DFT results

r2SCAN meta-GGA run on SiS2 (P3221, #154), under 3 GPa pressure finished: lowest optical phonon at the zone centre (negative if imaginary) = 75.60 cm⁻¹, mean electronic relative permittivity = 5.718, long-wavelength refractive index (mean over directions) = 2.391, birefringence (extraordinary less ordinary index) = 0.130
HSE03 run on Nb6RuAu (Pm-3, #200) finished: lowest optical phonon at the zone centre (negative if imaginary) = 101.8 cm⁻¹
r2SCAN meta-GGA run on V2Al (Cmcm, #63), ε_biax = +2% in the (010) plane finished: lowest optical phonon at the zone centre (negative if imaginary) = 143.5 cm⁻¹
r2SCAN meta-GGA run on Cu2MgSnSSe3 (Cm, #8) finished: lowest optical phonon at the zone centre (negative if imaginary) = 60.49 cm⁻¹
PET-MAD-S 1.6 (machine-learned potential) run on RaCd2P2 (P-3m1, #164) finished: lowest optical phonon at the zone centre (negative if imaginary) = 53.42 cm⁻¹
EAM (force field) run on Zr2CoNi (P21/m), -1% biaxial strain in the (001) plane (remark: doubtful: it relaxed to a cell whose proportions differ from the given one's by over 8%) finished: lowest optical phonon at the zone centre (negative if imaginary) = 52.99 cm⁻¹
MACE-MPA-0 (machine-learned potential) run on Nb4Rh4Ga2BiSb (I-4, #82), using the Nb4Co4Ga2BiSb cell parameters finished: lowest optical phonon at the zone centre (negative if imaginary) = 113.8 cm⁻¹
r²SCAN+D3(BJ) run on AsS2 (C2/m, #12) finished: lowest optical phonon at the zone centre (negative if imaginary) = -122.7 cm⁻¹
r2SCAN meta-GGA run on MgO (R3m, #160) finished: lowest optical phonon at the zone centre (negative if imaginary) = 150.5 cm⁻¹
r²SCAN+D4 run on CsCl2 (I4/mmm, #139) finished: lowest optical phonon at the zone centre (negative if imaginary) = 22.00 cm⁻¹, mean electronic relative permittivity = 3.042, long-wavelength refractive index (mean over directions) = 1.744, birefringence (extraordinary less ordinary index) = 0.659
DFT (PBEsol) run on Cu2TiAs2 (P-3m1, #164), using the Cu2HfAs2 cell parameters finished: lowest optical phonon at the zone centre (negative if imaginary) = 80.44 cm⁻¹
EAM (force field) run on NiAgCu3 (R3m, #160) finished: lowest optical phonon at the zone centre (negative if imaginary) = 45.60 cm⁻¹